Calculated properties

amorphous In-Zn oxide (In:Zn = 1:5), O atom (bonded to 1 In and 3 Zn; 2.84 Å from the defect) at interstitial H (charge +1; as a hydroxyl; nearest metals Zn at 2.2 Å, Zn at 2.4 Å, Zn at 2.5 Å, Zn at 2.6 Å and Zn at 3.0 Å) | r2SCAN meta-GGA (remark: not checked against measurements; a learned potential made the glass; includes a lasting rearrangement of the glass; without the cell's charged background, about 0.2 eV higher per unit of positive charge; with the core hole its sign may differ) | initial-state O 1s core-level binding energy shift relative to the O average in the defect-free film: -0.10 eV | defect-induced initial-state shift in the O 1s binding energy of the same atom: 0.14 eV
amorphous Ga-Zn-O with Ga:Zn = 1:5, O atom (bonded to 4 Zn; 3.84 Å from the defect) at interstitial H (charge +1; as a hydroxyl; nearest metals Zn at 2.4 Å, Zn at 2.4 Å, Zn at 2.5 Å, Zn at 2.5 Å and Zn at 2.7 Å) | r2SCAN meta-GGA (remark: not checked against measurements; a learned potential made the glass; without the cell's charged background, about 0.2 eV higher per unit of positive charge; with the core hole its sign may differ) | initial-state O 1s core-level binding energy shift relative to the O average in the defect-free film: -0.13 eV | defect-induced initial-state shift in the O 1s binding energy of the same atom: 0.03 eV
amorphous Ga-Zn-O with Ga:Zn = 1:2, O atom (bonded to 3 Zn; 2.80 Å from the defect) at interstitial H (charge -1; as a hydroxyl; nearest metals Zn at 2.4 Å, Zn at 2.5 Å, Ga at 2.6 Å, Zn at 2.7 Å and Ga at 3.2 Å) | r2SCAN meta-GGA (remark: not checked against measurements; a learned potential made the glass; the structure isn't a minimum in HSE06; metals trap two of the electrons, and in HSE06 such forms are almost never as stable as charge +1; includes a lasting rearrangement of the glass; without the cell's charged background, about 0.2 eV higher per unit of positive charge; with the core hole its sign may differ) | initial-state O 1s core-level binding energy shift relative to the O average in the defect-free film: -0.91 eV | defect-induced initial-state shift in the O 1s binding energy of the same atom: 0.04 eV
amorphous Ga-Zn-O with Ga:Zn = 1:1, O atom (bonded to 2 Ga and 2 Zn; 2.88 Å from the defect) at an O vacancy (charge 0; the missing O was bonded to 2 Ga and 1 Zn; nearest metals Ga at 1.5 Å, Ga at 1.7 Å, Zn at 2.5 Å, Ga at 3.5 Å and Ga at 3.8 Å) | r2SCAN meta-GGA (remark: not checked against measurements; a learned potential made the glass; with the core hole its sign may differ) | initial-state O 1s core-level binding energy shift relative to the O average in the defect-free film: 0.18 eV | defect-induced initial-state shift in the O 1s binding energy of the same atom: 0.14 eV
amorphous In-Ga-O with In:Ga = 1:2, O atom (bonded to 1 In and 2 Ga; 2.63 Å from the defect) at an O vacancy with one H 4.3 Å away (charge +1; as H on metal; the missing O was bonded to 1 In and 2 Ga; the metals nearest to the vacant site are Ga at 1.9 Å, In at 2.0 Å, Ga at 2.3 Å, In at 2.9 Å and Ga at 3.5 Å) | r2SCAN meta-GGA (remark: not checked against measurements; a learned potential made the glass; without the cell's charged background, about 0.2 eV higher per unit of positive charge; with the core hole its sign may differ) | initial-state O 1s core-level binding energy shift relative to the O average in the defect-free film: 0.68 eV | defect-induced initial-state shift in the O 1s binding energy of the same atom: 0.88 eV
amorphous In-Ga oxide (In:Ga = 1:1), O atom (bonded to 3 In and 1 Ga; 3.53 Å from the defect) at interstitial H (charge +1; as a hydroxyl; nearest metals In at 2.4 Å, Ga at 2.4 Å, Ga at 2.5 Å, In at 2.6 Å and In at 3.8 Å) | r2SCAN meta-GGA (remark: not checked against measurements; a learned potential made the glass; without the cell's charged background, about 0.2 eV higher per unit of positive charge; with the core hole its sign may differ) | initial-state O 1s core-level binding energy shift relative to the O average in the defect-free film: 0.21 eV | defect-induced initial-state shift in the O 1s binding energy of the same atom: 0.42 eV
amorphous In-Ga-Zn oxide (In:Ga:Zn = 2:1:2), O atom (bonded to 2 In, 1 Ga and 1 Zn; 3.53 Å from the defect) at interstitial H (charge -1; as a hydroxyl; nearest metals Zn at 2.6 Å, Zn at 2.7 Å, In at 2.7 Å, Ga at 3.0 Å and Zn at 3.2 Å) | r2SCAN meta-GGA (remark: not checked against measurements; a learned potential made the glass; it may ionize in a larger cell; metals trap two of the electrons, and in HSE06 such forms are almost never as stable as charge +1; includes a lasting rearrangement of the glass; without the cell's charged background, about 0.2 eV higher per unit of positive charge; with the core hole its sign may differ) | initial-state O 1s core-level binding energy shift relative to the O average in the defect-free film: -0.24 eV | defect-induced initial-state shift in the O 1s binding energy of the same atom: 0.11 eV
amorphous In-Zn-O with In:Zn = 1:1, O atom (bonded to 2 In and 2 Zn; 2.65 Å from the defect) at an O vacancy with one H 3.4 Å away (charge -1; as H on metal; the missing O was bonded to 3 In and 1 Zn; the metals nearest to the vacant site are Zn at 1.6 Å, In at 1.9 Å, In at 1.9 Å, In at 2.8 Å and In at 3.4 Å) | r2SCAN meta-GGA (remark: not checked against measurements; a learned potential made the glass; it may ionize in a larger cell; metals trap two of the electrons, and in HSE06 such forms are almost never as stable as charge +1; without the cell's charged background, about 0.2 eV higher per unit of positive charge; with the core hole its sign may differ) | initial-state O 1s core-level binding energy shift relative to the O average in the defect-free film: 0.05 eV | defect-induced initial-state shift in the O 1s binding energy of the same atom: -0.04 eV
a-InGaZnO (In:Ga:Zn = 3:2:1), O atom (bonded to 3 In and 1 Ga; 3.81 Å from the defect) at an O vacancy holding one H (charge +1; as H on metal; the missing O was bonded to 3 In; nearest metals In at 2.0 Å, In at 2.5 Å, In at 3.2 Å, In at 3.3 Å and Ga at 3.5 Å) | r2SCAN meta-GGA (remark: not checked against measurements; a learned potential made the glass; without the cell's charged background, about 0.2 eV higher per unit of positive charge; with the core hole its sign may differ) | initial-state O 1s core-level binding energy shift relative to the O average in the defect-free film: 0.10 eV | defect-induced initial-state shift in the O 1s binding energy of the same atom: 0.09 eV
amorphous Ga-Zn-O with Ga:Zn = 5:1, O atom (bonded to 2 Ga and 1 Zn; 3.28 Å from the defect) at an O vacancy holding one H (charge -1; as H on metal; the missing O was bonded to 3 Ga; nearest metals Ga at 1.8 Å, Ga at 1.8 Å, Ga at 1.9 Å, Zn at 3.6 Å and Ga at 3.6 Å) | r2SCAN meta-GGA (remark: not checked against measurements; a learned potential made the glass; metals trap two of the electrons; without the cell's charged background, about 0.2 eV higher per unit of positive charge; with the core hole its sign may differ) | initial-state O 1s core-level binding energy shift relative to the O average in the defect-free film: -0.49 eV | defect-induced initial-state shift in the O 1s binding energy of the same atom: -0.11 eV
a-InGaZnO (In:Ga:Zn = 2:3:1), O atom (bonded to 2 In and 1 Ga; 2.56 Å from the defect) at interstitial H (charge +1; as a hydroxyl; nearest metals In at 2.5 Å, In at 2.6 Å, In at 2.8 Å, In at 2.9 Å and Ga at 3.1 Å) | r2SCAN meta-GGA (remark: not checked against measurements; a learned potential made the glass; without the cell's charged background, about 0.2 eV higher per unit of positive charge; with the core hole its sign may differ) | initial-state O 1s core-level binding energy shift relative to the O average in the defect-free film: 0.11 eV | defect-induced initial-state shift in the O 1s binding energy of the same atom: 0.12 eV
amorphous Ga2O3, O atom (bonded to 3 Ga; 2.84 Å from the defect) at an O vacancy (charge 0; the missing O was bonded to 3 Ga; nearest metals Ga at 1.4 Å, Ga at 1.5 Å, Ga at 2.3 Å, Ga at 3.3 Å and Ga at 3.3 Å) | r2SCAN meta-GGA (remark: not checked against measurements; a learned potential made the glass; with the core hole its sign may differ) | initial-state O 1s core-level binding energy shift relative to the O average in the defect-free film: -0.14 eV | defect-induced initial-state shift in the O 1s binding energy of the same atom: -0.25 eV